{"formula": "HfO2", "sg": "Pca21", "case": "Zr on Hf's site next to interstitial H, charge -1, C1 symmetry", "xc": "HSE06 at r2SCAN's lattice", "bond length H-Hf (the shortest at the defect) [Å]": 1.954}